{"compound": "hexagonal Mn3Ge", "space_group": "P6_3/mmc, no. 194", "system": "Co on the Ge site (CoGe), sublattice concentration 1/6", "method": "DFT (PBEsol)", "remark": "doubtful", "net magnetic moment of the simulation cell (spin only) [Bohr magnetons]": 13.07}
{"compound": "15R-ZnS", "system": "Sb on the Zn site (SbZn) (site 2 of 5), doped with 5% antimony", "method": "BLYP", "net magnetic moment of the simulation cell (spin only) [Bohr magnetons]": 0.993, "highest spin magnetic moment among all atomic sites [Bohr magnetons]": 0.251}